{"compound": "half-Heusler BiCuMg", "method": "DFT-PBEsol", "modulus of elasticity in shear [GPa]": 32, "E-modulus [GPa]": 83}
{"compound": "AgCd2GaS4", "space_group": "Pmn21", "method": "r2SCAN+rVV10", "modulus of elasticity in shear [GPa]": 18, "E-modulus [GPa]": 48}
{"compound": "As2BaPd2", "space_group": "I4/mmm", "method": "r2SCAN+rVV10", "modulus of elasticity in shear [GPa]": 38, "E-modulus [GPa]": 100}
{"compound": "O18Ti11", "space_group": "P1", "method": "DFT (r2SCAN)", "modulus of elasticity in shear [GPa]": 85, "E-modulus [GPa]": 223}